Computed values

CrFeIr2 [Pmmm, #47], +2% biaxial strain in the (001) plane; HISS (remark: doubtful: the run may have ended in a false, metastable or unconverged electronic or spin state); net magnetization: 1.10 Bohr magnetons per atom
CrCoCuSn [P4/nmm]; r2SCAN; net magnetization: 1.08 Bohr magnetons per atom
RbKMnF6 [F-43m], spins up-up-down-down; r2SCAN; net magnetization: 0.00 Bohr magnetons per atom
Pt2CoAl3 [P4/mmm, #123], on the lattice of Rh2CoAl3; r2SCAN; net magnetization: 0.18 Bohr magnetons per atom
HfCoPdIn [P42/mmc, #131]; BEEF-vdW (remark: doubtful); net magnetization: 0.18 Bohr magnetons per atom
ordered MnSe0.2Te0.8 [I-4m2, #119], spins alternating (110) planes; PBEsol; net magnetization: 0.00 Bohr magnetons per atom
FeCo2Pt [P4/mmm]; vdW-DF-cx; net magnetization: 1.58 Bohr magnetons per atom
Pd4MnNi4 [I4/mmm]; r2SCAN; net magnetization: 0.92 Bohr magnetons per atom
Rh5Fe [P4/mmm, #123]; LDA (remark: not the ground state); net magnetization: 0.34 Bohr magnetons per atom
Ir5CoAl4 [P4/mmm, #123]; vdW-DF-C09; net magnetization: 0.28 Bohr magnetons per atom
ordered MoIn0.5Ga0.5O4 [Imm2, #44], +3% shear strain between [001] and [010]; PBEsol; net magnetization: 0.15 Bohr magnetons per atom
Mn2Co3Ge [P-3m1, #164]; SCAN; net magnetization: 1.50 Bohr magnetons per atom
Ca3Fe2O5Br2 [I4/mmm, #139], -4.5% biaxial strain in the (001) plane, other dimensions held; HSE06+D3(BJ) (remark: doubtful: the k-mesh, or the interpolation on it, may be too coarse); net magnetization: 0.81 Bohr magnetons per atom
CoNi2Ga [P4/mmm, #123]; WC; net magnetization: 0.46 Bohr magnetons per atom
CoCu6 [R-3, #148]; r2SCAN; net magnetization: 0.27 Bohr magnetons per atom
Mn4Pt2Pd2CoNi3 [I4mm, #107]; r2SCAN-L; net magnetization: 1.62 Bohr magnetons per atom
ordered FeS0.25Te0.75 [P4mm, #99], +3% biaxial strain in the (001) plane; MGGAC; net magnetization: 1.37 Bohr magnetons per atom
MnFe2Si3 [Cmmm, #65]; BEEF-vdW; net magnetization: 0.73 Bohr magnetons per atom
LaCo12 [I4/mmm, #139]; HSE06; net magnetization: 1.62 Bohr magnetons per atom
TiCr2Pd9 [P4/mmm, #123]; optPBE-vdW; net magnetization: 0.48 Bohr magnetons per atom
CoNi5Ir [I4mm, #107]; PBEsol; net magnetization: 0.63 Bohr magnetons per atom
Mn2Fe3Pt2Ni [Pmm2, #25]; r2SCAN (remark: not the ground state); net magnetization: 2.34 Bohr magnetons per atom
LuMn2Al5 [I4/mmm]; PBEsol; net magnetization: 0.00 Bohr magnetons per atom
PbMoF6 [R-3m, #166]; MS-B86bl; net magnetization: 0.25 Bohr magnetons per atom